DFT results

Compound & Symmetry & System & Theory & Remark & Isotropic ²⁷Al hyperfine coupling a [MHz] & Axial ²⁷Al hyperfine coupling b (A∥ = a + 2b) [MHz] \\
\hline
aluminum nitride & - & Ga at the Al position adjacent to Li at the Al position, charge -1, spin 1/2, about Cs symmetry, nucleus: Al with 4 N at 1.87 to 1.91 Å, 1.88 Å from the atom with the most spin, mean of 2 alike & DD-PBE0 on HSE06 geometries & the isotropic part lacks core polarization & -27.1 & 1.07 \\
alpha-Al2O3 & R-3c & La on Al's site next to Y on Al's site, charge +1, spin 1/2, about C1 symmetry, nucleus: Al with 6 O at 1.79 to 2.01 Å, 1.97 Å from the atom with the most spin & DD-PBE0 on HSE06 geometries & the isotropic part lacks core polarization & -15.7 & 0.50 \\